{"compound": "trigonal CrHfN3Ti", "space_group": "P3m1, no. 156", "system": "(11-20) surface, 9.2 Å slab", "method": "HSE", "remark": "not the ground state; doubtful: the cells may be in different spin or electronic states, so their differences needn't come from the stated change", "density of states within about 0.2 eV of the Fermi energy [states/eV per atom]": 0.157, "spin polarization near the Fermi level [%]": -40.65}
{"compound": "orthorhombic FeSiTa", "space_group": "Pnma, no. 62", "system": "(100) surface, 12.2 Å slab", "method": "r²SCAN+rVV10", "remark": "doubtful", "density of states within about 0.2 eV of the Fermi energy [states/eV per atom]": 0.598, "spin polarization near the Fermi level [%]": 4.12, "maximum local spin moment [Bohr magnetons]": 2.608}
{"compound": "HfPt7", "space_group": "I4/mmm", "system": "(100) surface, 5.9 Å film", "method": "r²SCAN+SOC", "density of states within about 0.2 eV of the Fermi energy [states/eV per atom]": 1.015}
{"compound": "W3Mo2Ni", "space_group": "Amm2", "system": "(010) surface, 6.4 Å film", "method": "GGA-PBEsol", "density of states within about 0.2 eV of the Fermi energy [states/eV per atom]": 0.848}
{"compound": "hexagonal AsN2PV4", "space_group": "P-6m2, no. 187", "method": "HSE", "density of states within about 0.2 eV of the Fermi energy [states/eV per atom]": 0.466}
{"compound": "tetragonal Cu8Sn", "space_group": "I4/mmm, no. 139", "method": "DFT-LDA", "remark": "doubtful", "density of states within about 0.2 eV of the Fermi energy [states/eV per atom]": 0.269}
{"compound": "Y6Al2C", "space_group": "Fm-3m", "method": "r²SCAN", "density of states within about 0.2 eV of the Fermi energy [states/eV per atom]": 0.671}
{"compound": "hexagonal InLa3Ru", "space_group": "P6_3/mmc, no. 194", "system": "(10-10) surface, 6.5 Å slab", "method": "HSEsol", "density of states within about 0.2 eV of the Fermi energy [states/eV per atom]": 0.760}
{"compound": "PdZnIn4", "space_group": "P4/mmm", "system": "(101) surface, 3.7 Å film", "method": "GGA-PBEsol", "remark": "doubtful", "density of states within about 0.2 eV of the Fermi energy [states/eV per atom]": 0.439}
{"compound": "monoclinic Co2Fe8Si", "space_group": "C2/m, no. 12", "system": "(100) surface, 13.7 Å slab", "method": "r²SCAN", "density of states within about 0.2 eV of the Fermi energy [states/eV per atom]": 0.582, "spin polarization near the Fermi level [%]": -46.24, "maximum local spin moment [Bohr magnetons]": 2.931}
{"compound": "triclinic Ag5In4", "space_group": "P-1, no. 2", "method": "r²SCAN+D3(BJ)", "density of states within about 0.2 eV of the Fermi energy [states/eV per atom]": 0.310}
{"compound": "monoclinic Te4VZr", "space_group": "P2/m, no. 10", "system": "2D sheet, number of layers: 2", "method": "HSE06+D3(BJ)", "remark": "doubtful", "density of states within about 0.2 eV of the Fermi energy [states/eV per atom]": 0.240, "spin polarization near the Fermi level [%]": 28.32}
{"compound": "tetragonal FeNbNi2", "space_group": "I4/mmm, no. 139", "system": "(100) surface, 5.4 Å slab", "method": "PBEsol+SOC", "density of states within about 0.2 eV of the Fermi energy [states/eV per atom]": 1.109, "maximum local spin moment [Bohr magnetons]": 2.790, "magnitude of the largest atomic orbital magnetic moment [Bohr magnetons]": 0.086}
{"compound": "tetragonal IrPtRh2", "space_group": "P4/mmm, no. 123", "method": "TM", "density of states within about 0.2 eV of the Fermi energy [states/eV per atom]": 1.085, "mean Fermi speed [10⁵ m/s]": 4.683}
{"compound": "orthorhombic NbPRu", "space_group": "Pnma, no. 62", "system": "(010) surface, 3.7 Å slab", "method": "r²SCAN", "density of states within about 0.2 eV of the Fermi energy [states/eV per atom]": 0.907}
{"compound": "orthorhombic NbPdSi", "space_group": "Pnma, no. 62", "system": "(010) surface, 5.6 Å slab", "method": "r²SCAN+D3(BJ)-ATM", "density of states within about 0.2 eV of the Fermi energy [states/eV per atom]": 0.688}
{"compound": "trigonal N2OTi6", "space_group": "P-31m, no. 162", "method": "HSE", "density of states within about 0.2 eV of the Fermi energy [states/eV per atom]": 0.418}
{"compound": "tetragonal Fe4Mn3", "space_group": "I4mm, no. 107", "system": "(100) surface, 3.7 Å slab", "method": "r²SCAN", "density of states within about 0.2 eV of the Fermi energy [states/eV per atom]": 0.713, "spin polarization near the Fermi level [%]": -38.52, "maximum local spin moment [Bohr magnetons]": 3.771}
{"compound": "orthorhombic Ba3CaSr2", "space_group": "Cmmm, no. 65", "system": "(100) surface, 6.6 Å slab", "method": "optB88-vdW", "remark": "doubtful", "density of states within about 0.2 eV of the Fermi energy [states/eV per atom]": 1.283}
{"compound": "MgZr2Au3", "system": "(101) film, about 12 Å thick ({301} on the underlying tetragonal axes)", "method": "HSE", "density of states within about 0.2 eV of the Fermi energy [states/eV per atom]": 0.634}
{"compound": "cubic CuHfMgNi", "space_group": "F-43m, no. 216", "system": "(110) surface, 8.8 Å slab", "method": "SG4", "density of states within about 0.2 eV of the Fermi energy [states/eV per atom]": 0.783}
{"compound": "hexagonal CaMg3", "space_group": "P6_3/mmc, no. 194", "system": "(10-10) surface, 11.7 Å slab", "method": "HSE", "remark": "doubtful", "density of states within about 0.2 eV of the Fermi energy [states/eV per atom]": 0.511}
{"compound": "Ag4Cu", "system": "(001) thin film, ≈9-Å-thick layer, film plane {111} in the underlying cubic frame, outermost Ag exchanged for Li", "method": "HSE", "density of states within about 0.2 eV of the Fermi energy [states/eV per atom]": 0.259}
{"compound": "tetragonal BiF2Sr2", "space_group": "I4/mmm, no. 139", "system": "(101) surface, 11.6 Å slab", "method": "GGA-PBEsol", "remark": "doubtful", "density of states within about 0.2 eV of the Fermi energy [states/eV per atom]": 0.115}